DFT results

SiH3SiH2SiH2 adsorbed on Si-terminated CoSi2(111) by rev-vdW-DF2 (remark: a pose with a barely broken bond is lower; some starts fell apart, so it may be short-lived) -> shortest bond from adsorbate Si to surface Co 2.38 Å, shortest bond from adsorbate Si to surface Si 2.84 Å, longest Si-H bond length within the adsorbate 1.51 Å, longest Si-Si bond length within the adsorbate 2.38 Å
SiHF3(ads) on CoSi(100) with Co/Si termination by rev-vdW-DF2 -> shortest bond from adsorbate Si to surface Co 2.24 Å, shortest bond from adsorbate H to surface Co 1.51 Å, longest F-Si bond length within the adsorbate 1.62 Å, Si-H bond length within the adsorbate 1.86 Å
SiH2/Co(0001), clean surface, associative (non-dissociative) adsorption at 1.19 nm⁻² by rev-vdW-DF2 -> shortest bond from adsorbate Si to surface Co 2.22 Å